r²SCAN gives ordered Co3Si0.5Ge0.5 (Fm-3m) (remark: doubtful: the cells may be in different spin or electronic states, so their differences needn't come from the stated change) a mixing energy relative to Co3Ge and Co3Si in the Pm-3m structure of -11.06 meV/atom.